Computed values

Crystal  System  Theory  Remark  Result
non-crystalline SiO₂ carrying 4.1 OH per nm² of surface  Si atom (in a molecule with no bond to the surface; bonded to 3 H and N) of intact adsorbed SiH3(NiPr2), θ = 0.69 nm⁻²  PBEsol ΔSCF on r²SCAN+rVV10 geometries  its lab check passed, but had no case like this; one small patch, and a learned potential made the glass; the surface is metastable, as it has a lower form; at best metastable, as a reacted form is lower  Si 2p3/2 XPS peak position on a binding-energy scale zeroed at the adsorbate-free surface's vacuum level and calibrated with one measured line 106.74 eV; Si 2p3/2 core-level shift with respect to the substrate line -1.84 eV
NiSi(010) (clean surface, Pnma indexing, b = shortest axis)  surface Si atom (bonded to 4 Ni and Si, and to F of the adsorbate; 0.1 Å above the adsorbate-free surface's top heavy atom; one of 2 alike) beside reacted WF6 (split into F5W (on Si) and F (on Si)), θ = 0.89 nm⁻²  r²SCAN ΔSCF on r²SCAN+rVV10 geometries  its lab check passed, but had no case like this; the thin slab distorts; the surface is metastable, as it has a lower form; other products may be lower  Si 2p3/2 binding energy (referenced to the Fermi level, calibrated to one measured line) 100.02 eV; Si 2p3/2 core-level shift with respect to the substrate line 0.46 eV; Si 2p3/2 initial-state shift vs. the substrate line 0.17 eV; final-state (screening) contribution to the Si 2p3/2 binding energy shift from the substrate line 0.29 eV